Calculated properties

MGGAC predicts that downeyite (SeO2) (under +6.75% shear between [110] and [001]) has a 50th-percentile optical transition energy of 7.814 eV.
PET-OMat-S (machine-learned potential) gives InB3Al4N8 (R3m) (remark: without LO-TO splitting) a highest phonon wavenumber at q = 0 (without LO–TO splitting) of 1151 cm⁻¹.
PET-OMat-S (machine-learned potential) gives PtPd2Au (P4/mmm) (+2% equibiaxial strain in (001)) a strain energy of 3.570 meV/atom and an average in-plane stress (tensile positive) of 1.755 GPa.
HSE06+D3(BJ) predicts that C2H6Br5SeTa (Cmc2_1) has an atomic volume of 19 A^3/atom.
vdW-DF gives Cs3NbO4 (Imm2) (-1.5% equibiaxial strain in (001)) a conduction-band effective mass of 0.54 m0.
r²SCAN-L gives CaYCu2Ga (Imm2) an electronic density of states near the Fermi level (within about 0.2 eV) of 0.476 states/eV per atom.
DFT (LDA) predicts that ordered AlAs0.5Sb0.5 (R3m) has an elastic modulus C13 of 32.84 GPa, an elastic modulus C33 of 127.8 GPa, an elastic modulus C44 of 31.96 GPa, a ν_VRH of 0.260, a HV (empirical estimate) of 5.488 GPa and a longitudinal wave velocity of the polycrystalline aggregate of 5.215 km/s.
DD-RSH-CAM+SOC predicts that Sb2Se2Te (R-3m) (under uniaxial strain of -1% in the [11-20] direction) has a theoretical Eg of 0.5 eV.
MACE-MPA-0 (machine-learned potential) predicts that Co2Ag (I4/mcm) (remark: without LO-TO splitting) has a highest phonon wavenumber at q = 0 (without LO–TO splitting) of 302 cm⁻¹.
DFT (PBEsol) predicts that ordered AlGaS2.5Se0.5 (C2) has an atomic volume of 18 A^3/atom.
DFT (LDA) predicts that Zr5Pt4Au (P4/mmm) has an electronic density of states near the Fermi level (within about 0.2 eV) of 0.953 states/eV per atom.
DFT (PBEsol) gives RuCoNi2 (Imm2) (under uniaxial strain of +0.75% in the [001] direction) an electronic density of states near the Fermi level (within about 0.2 eV) of 1.480 states/eV per atom, a Fermi-surface average of vF of 2.207 10⁵ m/s, a spin polarisation near the Fermi level of -12.65 %, a largest local magnetic moment (spin contribution) of 1.539 Bohr magnetons, a strain energy of 0.454 meV/atom and a uniaxial normal stress (compression negative) of 2.220 GPa.